Computed values

We ran r2SCAN on NiPdFe (space group Amm2, orthorhombic) and found that its density of states within about 0.2 eV of the Fermi level is 0.682 states/eV per atom, its spin polarisation near the Fermi level is -59.96 % and its largest spin moment on one atom is 3.167 μB. We ran LDA on Cu3Cr (space group Pmmn, orthorhombic) (under biaxial strain of +2% in the (001) plane) and found that its density of states within about 0.2 eV of the Fermi level is 0.632 states/eV per atom and its largest spin moment on one atom is 3.008 μB. We ran mBEEF on Pt3SSe3Te2 (space group Cm, monoclinic) and found that its density of states within about 0.2 eV of the Fermi level is 0.186 states/eV per atom. We ran HISS on Pd2CoTi2Si4 (space group P-3m1, trigonal) (-0.8% [11-20] uniaxial strain) and found that its density of states within about 0.2 eV of the Fermi level is 0.406 states/eV per atom, its energy relative to the unstrained cell is 0.251 meV/atom and its uniaxial stress, positive in tension is -0.681 GPa. When Cu2Ge2PBi3 (space group C2) (on the lattice of Cu2Sn2PBi3) is calculated with HSE06, the density of states within about 0.2 eV of the Fermi level is 0.139 states/eV per atom. We ran r2SCAN on AlGa6Mg (space group P4/mmm, tetragonal) (external pressure of 2.5 GPa) and found that its density of states within about 0.2 eV of the Fermi level is 0.342 states/eV per atom. We ran HSEsol on CoIrMo (space group P21/m, monoclinic) and found that its density of states within about 0.2 eV of the Fermi level is 0.474 states/eV per atom. We ran LDA on HfNbInC (space group P-3m1) and found that its density of states within about 0.2 eV of the Fermi level is 0.304 states/eV per atom. When Ni2Li (space group Fd-3m, cubic) is calculated with PBEsol, the density of states within about 0.2 eV of the Fermi level is 0.807 states/eV per atom, the shear modulus (Hill average) is 68.77 GPa, the Young's modulus (Hill average) is 172.9 GPa, the elastic constant C11 is 188.4 GPa, the elastic constant C12 is 83.99 GPa and the elastic constant C44 is 82.68 GPa. When RhTa (space group R-3m, rhombohedral) is calculated with r2SCAN, the density of states within about 0.2 eV of the Fermi level is 1.198 states/eV per atom, the mean Fermi velocity is 4.564 10⁵ m/s and the energy relative to the Pmma structure is 295.1 meV/atom. We ran r2SCAN on Au4TiMg (space group Cmmm, orthorhombic) and found that its density of states within about 0.2 eV of the Fermi level is 0.350 states/eV per atom. When WTa7 (space group C2/m, monoclinic) (shear strain of +6.75% between the [010] and [001] directions) is calculated with r2SCAN, the density of states within about 0.2 eV of the Fermi level is 1.090 states/eV per atom, the energy relative to the unstrained cell is 17.01 meV/atom and the shear stress is 4.525 GPa. We ran HSE06 on Cd2SrBa (space group R3m, rhombohedral) (constrained to the BaSrZn2 lattice) and found that its density of states within about 0.2 eV of the Fermi level is 0.890 states/eV per atom and its mean Fermi velocity is 3.550 10⁵ m/s. We ran HLE17 on In4AuLiLa2 (space group Amm2, orthorhombic) and found that its density of states within about 0.2 eV of the Fermi level is 0.906 states/eV per atom. When GaCuU (space group P63/mmc, hexagonal) is calculated with r2SCAN, the density of states within about 0.2 eV of the Fermi level is 0.925 states/eV per atom, the spin polarisation near the Fermi level is 51.19 % and the largest spin moment on one atom is 2.362 μB. We ran LDA on BiSnIn2Au (space group P3m1, trigonal) and found that its density of states within about 0.2 eV of the Fermi level is 0.480 states/eV per atom.